Q: What does r2SCAN+rVV10 give for the reaction Si-O + HBr → Si-Br + H-O of one molecule with one Si-O bond in amorphous-phase SiO₂ (one bond chosen as representative, 1.6 Å long, coordination 4 O at the attacked Si and 2 Si at the leaving O, angle at that O 165°) (remark: barely checked against measurements; a learned potential made the glass; probably about 0.2 eV too low, to judge by coupled cluster on molecules; the attacked bond doesn't fully break)?
A: The barrier height ΔE‡ relative to the infinitely separated molecule and glass is 1.77 eV and the activation energy relative to the molecule's lowest-energy state next to the bond is 2.22 eV.